Relaxed structures from a DFT study of an N vacancy near the interface of Si3N4 on the polar faces of GaN

They can include metastable forms and reference structures, such as a clean host or a free molecule. Learned potentials proposed many of the starting structures, and made any amorphous part.

A periodic cell (Ga75H21N145Si50, charge -2, net moment 1 μB), relaxed in r2SCAN:
291
Lattice="11.4786 0 0 -0.4415 11.4701 0 -0.2932 -0.2245 23.9293" pbc="T T T"
H 7.259 10.283 0.022
N 10.206 1.19 0.45
N 0.037 6.612 0.532
N 9.206 4.334 0.569
N 6.134 4.988 0.646
N 1.71 0.423 0.836
N 7.023 1.948 0.755
N 3.88 2.716 0.82
N 2.18 8.847 0.815
N 10.559 9.616 0.776
N 4.313 11.092 0.775
N 0.832 3.56 0.867
N 3.077 5.776 0.859
N 8.322 7.342 0.898
N 5.279 8.084 0.875
N 7.434 10.392 1.01
Ga 8.767 2.469 1.223
Ga 5.734 3.191 1.339
Ga 7.864 5.522 1.336
Ga 1.794 7.019 1.348
Ga 10.148 7.82 1.338
Ga 9.252 10.95 1.318
Ga 6.542 0.267 1.432
Ga 3.397 0.91 1.439
Ga 0.433 1.672 1.363
Ga 10.96 4.847 1.38
Ga 4.784 6.255 1.37
Ga 0.859 10.174 1.376
Ga 2.636 4.085 1.474
Ga 7.015 8.596 1.545
Ga 3.928 9.334 1.476
N 8.81 2.489 3.243
N 0.371 1.732 3.335
N 5.675 3.256 3.321
N 10.973 4.818 3.308
N 7.89 5.531 3.294
N 1.702 7.081 3.336
N 10.116 7.836 3.298
N 9.233 10.925 3.293
N 6.544 0.19 3.385
N 3.487 0.946 3.392
N 2.593 3.998 3.41
N 4.832 6.311 3.356
N 7.012 8.602 3.448
N 3.918 9.358 3.397
N 0.825 10.115 3.351
Ga 7.024 1.993 3.935
Ga 9.214 4.259 3.947
Ga 1.696 0.443 3.979
Ga 10.102 1.228 3.979
Ga 3.928 2.731 4.01
Ga 0.816 3.505 3.981
Ga 6.125 5.023 3.977
Ga 3.043 5.806 3.967
Ga -0.044 6.586 3.994
Ga 8.358 7.309 3.979
Ga 5.238 8.074 4.039
Ga 2.13 8.852 4.008
Ga 10.54 9.634 3.968
Ga 7.466 10.418 3.994
Ga 4.354 11.151 4.04
N 10.096 1.216 5.945
N 7.01 1.981 5.913
N 0.814 3.505 5.94
N 9.216 4.268 5.908
N 6.122 5.027 5.931
N 3.027 5.802 5.935
N -0.063 6.572 5.944
N 8.343 7.33 5.929
N 10.531 9.638 5.928
N 7.456 10.406 5.947
N 1.693 0.451 5.952
N 3.911 2.738 5.964
N 5.229 8.09 5.976
N 2.133 8.868 5.959
N 4.346 11.153 5.986
Ga 7.887 5.544 6.547
Ga 6.562 0.204 6.587
Ga 3.451 0.961 6.61
Ga 0.382 1.726 6.611
Ga 8.764 2.487 6.57
Ga 5.68 3.241 6.577
Ga 2.581 4.018 6.584
Ga 10.979 4.781 6.575
Ga 4.79 6.292 6.582
Ga 1.712 7.078 6.581
Ga 10.101 7.865 6.583
Ga 7.008 8.615 6.56
Ga 3.896 9.365 6.6
Ga 0.81 10.144 6.611
Ga 9.217 10.904 6.6
N 8.752 2.494 8.528
N 5.661 3.236 8.533
N 2.571 4.016 8.549
N 10.984 4.787 8.533
N 7.872 5.561 8.489
N 4.782 6.285 8.534
N 1.707 7.084 8.527
N 10.099 7.897 8.537
N 6.992 8.623 8.508
N 3.885 9.355 8.543
N 6.541 0.192 8.552
N 3.441 0.965 8.568
N 0.382 1.726 8.587
N 0.81 10.145 8.584
N 9.207 10.905 8.564
Ga 9.198 4.296 9.12
Ga 6.122 5.015 9.148
Ga -0.065 6.597 9.132
Ga 8.327 7.349 9.113
Ga 5.228 8.08 9.127
Ga 10.08 1.224 9.188
Ga 6.986 1.976 9.181
Ga 3.891 2.749 9.209
Ga 0.825 3.512 9.233
Ga 3.005 5.798 9.189
Ga 2.124 8.855 9.214
Ga 7.436 10.394 9.183
Ga 4.313 11.14 9.17
Ga 1.699 0.441 9.272
Ga 10.537 9.671 9.275
N 9.183 4.338 11.047
N 8.328 7.372 11.032
N 10.051 1.24 11.132
N 6.126 4.985 11.102
N 2.986 5.803 11.14
N -0.081 6.631 11.055
N 5.232 8.047 11.065
N 4.264 11.095 11.109
N 6.98 1.961 11.154
N 3.882 2.758 11.168
N 0.813 3.527 11.235
N 2.128 8.829 11.174
N 7.413 10.394 11.157
N 1.702 0.428 11.252
N 10.54 9.736 11.313
Ga 6.46 0.157 11.722
Ga 8.762 2.561 11.694
Ga 10.944 4.864 11.654
Ga 7.855 5.619 11.714
Ga 4.781 6.254 11.692
Ga 10.072 7.896 11.736
Ga 6.983 8.585 11.699
Ga 3.915 9.282 11.736
Ga 0.339 1.71 11.847
Ga 5.653 3.219 11.772
Ga 1.65 7.05 11.816
Ga 3.47 0.963 11.862
Ga 2.586 4.053 11.921
Ga 9.115 10.995 11.868
Ga 0.91 10.108 12.001
H 3.702 1.113 13.438
H 0.207 1.538 13.389
N 8.938 2.944 13.548
N 6.086 0.017 13.558
N 10.767 5.194 13.591
N 8.053 5.762 13.636
N 4.985 6.111 13.589
N 9.956 7.812 13.637
N 6.955 8.277 13.589
N 1.354 7.136 13.742
N 4.029 8.688 13.725
N 2.917 4.288 13.799
N 9.003 -0.004 13.945
N 5.559 3.147 13.87
N 1.54 9.828 13.945
H -0.04 4.533 14.013
H 6.529 3.41 14.084
Si 9.128 4.563 14.089
H 4.229 9.624 14.112
Si 8.361 7.408 14.16
Si 5.462 7.619 14.188
Si -0.263 6.831 14.283
Si 4.524 4.664 14.351
H 0.42 2.659 14.47
Si 2.346 8.349 14.464
H 9.306 10.967 14.489
Si 5.6 1.351 14.597
Si 6.94 11.182 14.634
Si 8.827 1.711 14.715
N 0.527 3.397 15.17
Si 0.868 10.592 15.25
N 7.249 1.386 15.289
Si 2.15 3.913 15.276
N 1.512 0.796 15.518
N 10.638 10.647 15.656
N 3.364 2.749 15.835
N 9.173 4.307 15.755
N 4.657 0.491 15.917
N 10.086 1.827 15.914
N 5.648 7.666 15.898
N 8.409 7.826 15.87
N 6.572 10.186 15.947
N 11.009 6.75 16.031
N 4.676 4.866 16.075
N 2.762 8.068 16.134
Si 10.586 3.449 16.199
Si -0.115 0.795 16.285
Si 3.016 1.19 16.277
H 8.973 5.072 16.387
N 1.908 5.268 16.396
Si 6.995 8.588 16.457
Si 9.709 7.512 16.947
Si 4.32 7.954 16.877
N 1.223 9.991 16.884
Si 4.545 3.372 16.971
Si 5.258 10.894 16.951
H 6.484 2.143 17.123
Si 3.407 5.413 17.2
Si 0.453 5.747 17.165
Si -0.429 10.16 17.274
N 4.199 9.605 17.503
N 11.042 4.191 17.644
Si 2.47 9.172 17.598
N 5.728 2.433 17.745
N 2.591 1.344 17.925
N 10.216 8.894 17.928
N -0.161 0.288 17.992
H 6.734 5.883 17.956
N 9.271 6.359 18.147
N 3.953 6.758 18.071
N 6.815 0.149 18.207
N 3.463 4.004 18.154
N 7.041 8.77 18.164
H 2.018 0.617 18.323
N 0.497 6.787 18.568
H 8.669 2.143 18.931
Si 2.763 2.711 18.944
Si 7.339 10.371 18.896
Si 7.813 5.842 18.957
Si 10.054 3.874 19.115
Si 5.845 1.355 19.223
N 9.66 2.186 19.153
N 2.074 8.861 19.329
Si 10.374 0.656 19.418
Si 10.492 6.467 19.385
N 8.967 10.667 19.512
N 8.392 4.385 19.601
Si 10.09 9.28 19.643
Si 6.47 8.115 19.732
Si 4.143 6.353 19.808
Si 1.484 7.312 19.93
N 4.997 -0.119 19.981
N 4.086 2.254 19.966
N 1.447 3.033 20.025
N 10.983 4.955 20.093
N 5.155 5.071 20.102
N 2.441 5.925 20.232
N 4.836 7.988 20.237
N 7.439 6.857 20.323
N 9.867 7.757 20.322
N 6.661 9.737 20.342
N 2.199 0.342 20.503
N 6.488 2.508 20.512
Si 1.182 4.676 20.624
N -0.02 9.888 20.569
Si 1.734 10.077 20.589
Si 5.021 3.527 20.688
Si 3.842 0.758 20.793
Si 4.781 9.727 20.815
N 11.047 0.889 21.112
Si 1.176 1.595 21.066
Si 7.545 3.766 21.055
H -0.387 10.7 21.084
Si 8.675 7.347 21.485
N 0.654 7.396 21.588
H 0.103 8.252 21.586
N 3.128 9.862 21.709
Si 7.28 10.072 21.932
N 8.431 0.254 22.173
N 4.419 3.678 22.33
N 0.824 4.83 22.341
N 9.545 5.963 22.34
N 8.226 8.728 22.354
N 5.544 10.13 22.422
N 4.137 0.95 22.464
Si 9.916 1.183 22.518
H 5.407 6.239 22.534
H 7.666 0.778 22.618
N 1.747 2.262 22.555
N 10.367 2.92 22.556
Si -0.165 6.215 22.646
Si 9.158 4.207 22.691
Si 5.699 4.798 22.757
Si 3.476 2.416 23.024
Si 4.062 10.824 22.955
Si 0.516 3.334 23.077
H 1.945 8.627 23.722
H 10.183 9.377 23.684
H 7.984 7.318 23.823
H 5.028 7.921 23.785

A periodic cell (Ga75H21N145Si50, charge -1), relaxed in r2SCAN:
291
Lattice="11.4786 0 0 -0.4415 11.4701 0 -0.2932 -0.2245 23.9293" pbc="T T T"
H 7.26 10.288 0.027
N 10.202 1.194 0.462
N 0.034 6.612 0.542
N 9.208 4.334 0.579
N 6.133 4.991 0.649
N 1.709 0.425 0.847
N 7.023 1.95 0.769
N 3.881 2.717 0.825
N 2.179 8.848 0.821
N 10.557 9.618 0.783
N 4.314 11.093 0.779
N 0.832 3.561 0.873
N 3.076 5.778 0.871
N 8.323 7.343 0.904
N 5.279 8.086 0.88
N 7.434 10.394 1.016
Ga 8.768 2.471 1.223
Ga 5.732 3.195 1.336
Ga 7.862 5.522 1.336
Ga 1.793 7.02 1.35
Ga 10.147 7.821 1.339
Ga 9.251 10.951 1.32
Ga 6.54 0.267 1.432
Ga 3.398 0.911 1.438
Ga 0.433 1.675 1.365
Ga 10.962 4.848 1.38
Ga 4.785 6.257 1.368
Ga 0.858 10.174 1.377
Ga 2.636 4.084 1.475
Ga 7.015 8.597 1.545
Ga 3.928 9.336 1.477
N 8.812 2.489 3.248
N 0.37 1.733 3.34
N 5.675 3.258 3.324
N 10.973 4.819 3.311
N 7.89 5.531 3.298
N 1.7 7.082 3.341
N 10.116 7.837 3.302
N 9.232 10.925 3.298
N 6.543 0.19 3.389
N 3.487 0.947 3.396
N 2.593 3.998 3.414
N 4.832 6.313 3.358
N 3.917 9.358 3.401
N 0.824 10.116 3.355
N 7.013 8.602 3.451
Ga 7.023 1.993 3.931
Ga 9.214 4.26 3.946
Ga 1.696 0.444 3.977
Ga 10.102 1.227 3.981
Ga 3.928 2.731 4.009
Ga 0.816 3.506 3.979
Ga 6.124 5.024 3.976
Ga 3.043 5.806 3.963
Ga -0.045 6.587 3.995
Ga 8.357 7.309 3.978
Ga 5.238 8.075 4.037
Ga 2.13 8.853 4.008
Ga 10.54 9.634 3.967
Ga 7.464 10.418 3.992
Ga 4.353 11.152 4.04
N 10.094 1.217 5.947
N 7.01 1.982 5.91
N 0.812 3.507 5.939
N 9.215 4.269 5.907
N 6.121 5.027 5.93
N 3.026 5.803 5.933
N -0.065 6.574 5.946
N 8.344 7.331 5.929
N 10.529 9.639 5.928
N 7.455 10.407 5.947
N 1.691 0.451 5.952
N 3.91 2.738 5.964
N 5.228 8.09 5.976
N 2.131 8.869 5.959
N 4.346 11.153 5.986
Ga 7.885 5.545 6.545
Ga 6.562 0.204 6.584
Ga 3.45 0.962 6.608
Ga 0.381 1.728 6.609
Ga 8.763 2.488 6.568
Ga 5.679 3.241 6.574
Ga 2.581 4.019 6.581
Ga 10.978 4.781 6.574
Ga 4.789 6.292 6.58
Ga 1.712 7.078 6.579
Ga 10.101 7.867 6.583
Ga 7.007 8.615 6.558
Ga 3.896 9.365 6.598
Ga 0.809 10.144 6.609
Ga 9.216 10.904 6.599
N 6.542 0.192 8.548
N 8.752 2.493 8.524
N 5.662 3.235 8.528
N 2.57 4.015 8.544
N 10.983 4.786 8.528
N 7.873 5.561 8.484
N 4.782 6.283 8.53
N 1.707 7.083 8.523
N 10.099 7.898 8.536
N 6.992 8.623 8.505
N 3.884 9.354 8.539
N 3.44 0.964 8.564
N 0.381 1.726 8.583
N 0.807 10.142 8.58
N 9.206 10.904 8.562
Ga 9.197 4.297 9.118
Ga 6.121 5.013 9.147
Ga -0.065 6.596 9.131
Ga 8.326 7.349 9.112
Ga 5.227 8.079 9.125
Ga 10.079 1.224 9.186
Ga 6.985 1.976 9.179
Ga 3.89 2.748 9.207
Ga 0.825 3.512 9.231
Ga 3.004 5.797 9.188
Ga 2.124 8.854 9.212
Ga 7.434 10.394 9.181
Ga 4.312 11.139 9.168
Ga 1.698 0.439 9.267
Ga 10.536 9.673 9.277
N 9.182 4.338 11.041
N 8.327 7.372 11.027
N 10.049 1.239 11.126
N 6.978 1.961 11.148
N 6.125 4.983 11.098
N 2.985 5.803 11.135
N -0.082 6.631 11.051
N 5.23 8.046 11.059
N 4.264 11.094 11.103
N 1.696 0.424 11.239
N 3.88 2.757 11.162
N 0.812 3.527 11.228
N 2.126 8.829 11.168
N 7.41 10.394 11.151
N 10.534 9.736 11.31
Ga 6.457 0.158 11.721
Ga 8.761 2.562 11.692
Ga 10.943 4.864 11.655
Ga 7.855 5.618 11.714
Ga 4.78 6.253 11.693
Ga 10.07 7.893 11.738
Ga 6.981 8.584 11.697
Ga 3.914 9.282 11.736
Ga 0.339 1.708 11.842
Ga 5.65 3.216 11.772
Ga 1.649 7.049 11.816
Ga 3.464 0.96 11.858
Ga 2.587 4.052 11.921
Ga 9.109 10.998 11.869
Ga 0.91 10.106 12
H 3.661 1.097 13.427
H 0.211 1.517 13.38
N 8.941 2.943 13.541
N 6.088 0.022 13.556
N 10.769 5.193 13.587
N 8.055 5.761 13.631
N 4.987 6.111 13.585
N 9.956 7.812 13.634
N 6.956 8.278 13.585
N 1.354 7.136 13.736
N 4.028 8.69 13.717
N 2.919 4.288 13.795
N 9.011 -0.012 13.926
N 5.562 3.145 13.865
N 1.532 9.828 13.935
H -0.039 4.531 14.013
H 6.532 3.411 14.077
Si 9.13 4.563 14.087
H 4.229 9.625 14.108
Si 8.361 7.407 14.16
Si 5.462 7.62 14.187
Si -0.262 6.831 14.283
Si 4.525 4.664 14.352
H 0.425 2.655 14.474
Si 2.345 8.35 14.461
H 9.312 10.962 14.481
Si 5.618 1.353 14.608
Si 6.946 11.175 14.627
Si 8.837 1.71 14.709
N 0.528 3.4 15.167
Si 0.866 10.592 15.246
N 7.264 1.38 15.286
Si 2.152 3.914 15.275
N 1.514 0.795 15.517
N 10.637 10.649 15.653
N 3.368 2.751 15.833
N 9.175 4.304 15.752
N 4.665 0.497 15.915
N 10.092 1.826 15.907
N 5.647 7.668 15.894
N 8.409 7.824 15.868
N 6.577 10.186 15.944
N 11.009 6.748 16.029
N 4.678 4.867 16.074
N 2.763 8.07 16.128
Si 10.589 3.449 16.199
Si -0.111 0.794 16.287
Si 3.019 1.192 16.276
H 8.968 5.067 16.385
N 1.91 5.269 16.394
Si 6.996 8.587 16.458
Si 9.709 7.509 16.947
Si 4.32 7.955 16.874
N 1.221 9.986 16.877
Si 4.548 3.374 16.973
Si 5.262 10.895 16.951
H 6.492 2.15 17.131
Si 3.408 5.414 17.2
Si 0.454 5.746 17.166
Si -0.431 10.157 17.271
N 4.198 9.608 17.498
N 11.043 4.189 17.644
Si 2.47 9.174 17.596
N 5.731 2.437 17.748
N 2.593 1.345 17.924
N 10.214 8.892 17.928
N -0.16 0.286 17.992
H 6.732 5.881 17.962
N 9.271 6.356 18.147
N 3.953 6.761 18.071
N 6.815 0.149 18.208
N 3.465 4.005 18.155
N 7.04 8.77 18.165
H 2.018 0.618 18.32
N 0.497 6.787 18.569
H 8.671 2.141 18.939
Si 2.764 2.711 18.945
Si 7.34 10.371 18.898
Si 7.813 5.841 18.96
Si 10.056 3.873 19.118
Si 5.845 1.356 19.225
N 9.662 2.185 19.157
N 2.073 8.863 19.329
Si 10.375 0.653 19.419
Si 10.492 6.465 19.385
N 8.968 10.665 19.514
N 8.394 4.385 19.607
Si 10.091 9.278 19.643
Si 6.471 8.114 19.733
Si 4.142 6.355 19.81
Si 1.484 7.313 19.93
N 5 -0.121 19.986
N 4.089 2.252 19.966
N 1.45 3.033 20.031
N 10.984 4.955 20.097
N 5.155 5.073 20.112
N 2.441 5.927 20.235
N 4.836 7.989 20.238
N 7.44 6.857 20.326
N 9.868 7.755 20.324
N 6.663 9.736 20.345
N 2.2 0.343 20.507
N 6.489 2.509 20.519
Si 1.184 4.677 20.626
N -0.019 9.887 20.571
Si 1.735 10.078 20.59
Si 5.02 3.527 20.691
Si 3.843 0.757 20.795
Si 4.782 9.726 20.818
N 11.047 0.888 21.12
Si 1.178 1.595 21.07
Si 7.543 3.77 21.058
H -0.389 10.696 21.089
Si 8.675 7.347 21.487
N 0.653 7.397 21.595
H 0.101 8.253 21.59
N 3.129 9.862 21.713
Si 7.282 10.068 21.934
N 8.434 0.252 22.179
N 4.418 3.679 22.335
N 0.825 4.831 22.347
N 9.545 5.963 22.348
N 8.228 8.725 22.363
N 5.546 10.128 22.429
N 4.137 0.95 22.469
Si 9.914 1.186 22.517
H 5.399 6.248 22.544
H 7.664 0.779 22.613
N 1.747 2.26 22.562
N 10.366 2.92 22.565
Si -0.165 6.215 22.647
Si 9.159 4.208 22.693
Si 5.696 4.805 22.752
Si 3.476 2.416 23.025
Si 4.063 10.824 22.955
Si 0.517 3.334 23.08
H 1.944 8.627 23.727
H 10.178 9.377 23.691
H 7.986 7.321 23.828
H 5.028 7.925 23.79

A periodic cell (Ga75H21N145Si50, net moment 1 μB), relaxed in r2SCAN:
291
Lattice="11.4786 0 0 -0.4415 11.4701 0 -0.2932 -0.2245 23.9293" pbc="T T T"
H 7.2 10.307 0.032
N 10.178 1.196 0.48
N 9.132 4.329 0.532
N -0.01 6.606 0.516
N 6.038 5.024 0.74
N 1.68 0.424 0.842
N 6.982 1.951 0.775
N 3.849 2.711 0.835
N 2.145 8.847 0.83
N 10.526 9.619 0.783
N 4.291 11.087 0.787
N 0.791 3.558 0.865
N 3.038 5.778 0.868
N 8.283 7.346 0.894
N 5.239 8.096 0.92
N 7.404 10.399 1.017
Ga 8.723 2.479 1.233
Ga 7.815 5.531 1.333
Ga 10.108 7.823 1.335
Ga 9.221 10.947 1.333
Ga 0.411 1.674 1.384
Ga 5.694 3.189 1.371
Ga 10.906 4.842 1.355
Ga 1.748 7.018 1.35
Ga 0.826 10.175 1.386
Ga 6.511 0.269 1.455
Ga 3.367 0.901 1.452
Ga 2.597 4.085 1.482
Ga 4.712 6.294 1.459
Ga 3.888 9.344 1.503
Ga 6.984 8.604 1.558
N 8.783 2.495 3.249
N 0.345 1.736 3.346
N 5.646 3.26 3.344
N 10.937 4.822 3.29
N 7.858 5.536 3.295
N 1.668 7.084 3.341
N 10.085 7.841 3.296
N 9.204 10.929 3.303
N 6.517 0.194 3.403
N 3.459 0.949 3.402
N 2.562 4.003 3.417
N 4.789 6.325 3.41
N 3.885 9.366 3.42
N 0.796 10.121 3.36
N 6.985 8.608 3.46
Ga 6.997 1.997 3.948
Ga 9.184 4.267 3.948
Ga 1.67 0.446 3.991
Ga 10.075 1.233 3.986
Ga 3.896 2.735 4.022
Ga 0.784 3.512 3.981
Ga 6.096 5.029 3.991
Ga 3 5.809 3.992
Ga -0.078 6.589 3.992
Ga 8.329 7.313 3.983
Ga 2.098 8.856 4.019
Ga 10.513 9.637 3.973
Ga 7.439 10.421 4.006
Ga 5.211 8.091 4.064
Ga 4.325 11.159 4.057
N 10.075 1.224 5.949
N 6.991 1.989 5.92
N 0.789 3.514 5.94
N 9.195 4.276 5.906
N 6.101 5.035 5.94
N -0.086 6.579 5.943
N 8.324 7.338 5.932
N 10.51 9.645 5.931
N 1.672 0.457 5.961
N 3.888 2.745 5.972
N 3.001 5.808 5.95
N 5.209 8.101 5.994
N 2.11 8.875 5.967
N 7.437 10.414 5.955
N 4.326 11.162 5.999
Ga 6.544 0.211 6.594
Ga 3.431 0.969 6.619
Ga 0.362 1.735 6.614
Ga 8.746 2.496 6.573
Ga 5.66 3.248 6.581
Ga 2.558 4.024 6.591
Ga 10.958 4.789 6.577
Ga 7.867 5.552 6.55
Ga 4.769 6.3 6.588
Ga 1.689 7.087 6.589
Ga 10.082 7.873 6.585
Ga 6.991 8.623 6.567
Ga 3.874 9.374 6.611
Ga 0.79 10.151 6.617
Ga 9.199 10.912 6.604
N 8.743 2.503 8.527
N 5.652 3.243 8.534
N 10.974 4.796 8.532
N 7.863 5.57 8.489
N 4.772 6.293 8.537
N 1.697 7.095 8.53
N 10.089 7.908 8.537
N 6.982 8.632 8.512
N 3.873 9.363 8.55
N 6.532 0.2 8.555
N 3.429 0.972 8.573
N 0.372 1.735 8.588
N 2.56 4.024 8.551
N 0.798 10.153 8.587
N 9.198 10.915 8.565
Ga 9.187 4.306 9.119
Ga 6.112 5.023 9.148
Ga -0.074 6.608 9.13
Ga 8.317 7.359 9.114
Ga 5.218 8.089 9.131
Ga 10.07 1.234 9.187
Ga 6.978 1.985 9.181
Ga 3.882 2.757 9.209
Ga 0.816 3.52 9.234
Ga 2.995 5.807 9.19
Ga 2.114 8.866 9.221
Ga 7.427 10.403 9.182
Ga 4.302 11.148 9.174
Ga 1.689 0.448 9.275
Ga 10.527 9.683 9.276
N 9.181 4.35 11.044
N 8.327 7.385 11.03
N 10.049 1.252 11.129
N 6.981 1.97 11.15
N 6.124 4.994 11.099
N 2.987 5.815 11.136
N -0.078 6.648 11.05
N 5.229 8.06 11.068
N 4.263 11.105 11.11
N 3.881 2.765 11.163
N 0.813 3.537 11.235
N 2.125 8.846 11.18
N 7.414 10.403 11.152
N 1.699 0.436 11.254
N 10.536 9.75 11.312
Ga 10.944 4.88 11.64
Ga 6.462 0.166 11.714
Ga 8.76 2.574 11.692
Ga 7.852 5.632 11.708
Ga 4.781 6.265 11.693
Ga 10.072 7.907 11.731
Ga 6.982 8.597 11.699
Ga 3.914 9.294 11.744
Ga 0.337 1.719 11.844
Ga 5.653 3.225 11.766
Ga 1.656 7.062 11.813
Ga 3.47 0.973 11.861
Ga 2.594 4.063 11.915
Ga 9.112 11.008 11.86
Ga 0.907 10.119 12.01
H 3.711 1.116 13.436
H 0.2 1.512 13.384
N 8.947 2.961 13.547
N 6.102 0.013 13.55
N 10.778 5.22 13.57
N 8.061 5.783 13.626
N 5.004 6.124 13.585
N 9.97 7.835 13.631
N 6.966 8.299 13.591
N 1.376 7.147 13.736
N 4.032 8.702 13.735
N 2.96 4.288 13.786
N 9.024 0.001 13.93
N 5.583 3.144 13.857
H -0.02 4.559 13.979
N 1.527 9.839 13.972
H 6.557 3.394 14.067
Si 9.14 4.588 14.071
H 4.238 9.639 14.12
Si 8.376 7.426 14.152
Si 5.472 7.632 14.189
Si 4.564 4.668 14.34
Si -0.243 6.852 14.262
H 0.472 2.669 14.407
Si 2.353 8.361 14.478
H 9.323 10.976 14.48
Si 5.613 1.343 14.587
Si 6.958 11.173 14.621
Si 8.836 1.719 14.703
N 0.566 3.412 15.105
N 7.266 1.378 15.283
Si 2.191 3.915 15.255
Si 0.87 10.613 15.281
N 1.514 0.82 15.547
N 9.221 4.35 15.738
N 10.641 10.678 15.701
N 3.383 2.749 15.839
N 4.666 0.475 15.904
N 10.09 1.859 15.919
N 5.658 7.665 15.9
N 8.439 7.839 15.865
N 6.59 10.176 15.934
N -0.418 6.78 16.017
Si 10.635 3.475 16.117
N 4.725 4.852 16.067
N 2.764 8.077 16.159
Si -0.11 0.829 16.305
Si 3.036 1.192 16.289
H 9.049 5.123 16.368
N 1.97 5.268 16.385
Si 7.014 8.581 16.451
Si 9.758 7.551 16.926
Si 4.337 7.949 16.892
N 1.238 10.039 16.93
Si 5.272 10.873 16.928
Si 4.582 3.359 16.956
H 6.493 2.096 17.084
Si 0.526 5.786 17.132
Si 3.467 5.402 17.198
Si -0.419 10.21 17.318
N 4.219 9.599 17.514
N -0.34 4.163 17.574
Si 2.485 9.185 17.608
N 5.744 2.39 17.712
N 2.646 1.35 17.948
H 6.773 5.896 17.889
N 10.249 8.916 17.946
N -0.206 0.357 18.035
N 9.341 6.389 18.117
N 4.013 6.733 18.09
N 6.833 0.116 18.194
N 3.541 4.007 18.175
N 7.061 8.752 18.162
H 2.098 0.616 18.366
H 8.909 2.093 18.531
N 0.559 6.789 18.558
Si 7.865 5.855 18.872
Si 7.346 10.343 18.902
Si 2.835 2.716 18.967
Si 10.177 3.925 18.988
Si 5.837 1.292 19.169
N 8.486 4.326 19.276
N 2.104 8.856 19.344
N 9.528 2.189 19.351
Si 10.546 6.492 19.364
Si 10.372 0.621 19.512
N 8.973 10.64 19.556
Si 6.495 8.083 19.728
Si 10.11 9.268 19.662
Si 4.201 6.311 19.835
Si 1.54 7.297 19.937
N 5.003 -0.157 19.977
N 4.167 2.243 19.988
N 1.497 3.026 20.034
N 11.025 4.953 20.05
N 5.248 5.061 20.23
N 2.489 5.902 20.249
N 7.483 6.81 20.271
N 9.894 7.744 20.328
N 4.87 7.948 20.264
N 6.669 9.707 20.347
N 6.592 2.42 20.394
N 2.222 0.337 20.51
Si 8.078 3.204 20.504
Si 1.221 4.666 20.628
N 0.002 9.881 20.585
Si 1.759 10.067 20.6
Si 5.158 3.485 20.722
Si 3.871 0.741 20.799
Si 4.792 9.692 20.825
Si 1.201 1.587 21.074
H -0.367 10.66 21.141
N 11.057 0.893 21.154
Si 8.679 7.307 21.462
N 0.668 7.363 21.583
H 0.131 8.228 21.578
N 3.139 9.836 21.723
Si 7.285 10.031 21.94
N 8.441 0.228 22.191
N 0.81 4.808 22.331
N 9.527 5.911 22.286
N 8.218 8.673 22.346
N 4.513 3.592 22.361
N 5.552 10.108 22.434
N 4.142 0.923 22.473
Si 9.907 1.17 22.571
N 1.741 2.257 22.569
N 10.312 2.92 22.558
Si 9.063 4.198 22.626
Si -0.18 6.19 22.633
H 7.677 0.726 22.669
H 4.94 6.282 22.694
Si 5.468 4.918 22.913
Si 3.475 2.376 23.044
Si 4.064 10.797 22.968
Si 0.485 3.322 23.076
H 1.92 8.63 23.738
H 10.154 9.38 23.692
H 7.945 7.337 23.819
H 4.972 7.911 23.829
